Computed values

The reaction Al(NMe2)2* + F* + Ga(NMe2)3(g) → Al(NMe2)3* + GaF(NMe2)2(g) at a top Al atom (originally bonded to 5 F) on α-AlF3(11-20) (1.39 nm^2 surface supercell) was studied in ωB97M-V//r²SCAN+rVV10 (remark: not checked against measurements; a state may be metastable), where its reaction energy of the ligand's uptake equals 1.49 eV.
The reaction Hf(HCOO)2* + F* + HCOOH(g) → Hf(HCOO)3* + HF(g) at a top Hf atom (originally bonded to 6 F; already out on the surface, 6.3 Å from its lattice site) on fluorinated m-HfO2(-111) with 18.3 F/nm² (1.31 nm² cell of a rebuilt version of the surface) was studied in r²SCAN+rVV10 (remark: not checked against measurements; includes a rearrangement of the surface; the surface has many rebuilt forms, and lower ones may exist; the surface is metastable, as it has a lower form), where its reaction energy of the ligand's uptake equals 0.02 eV.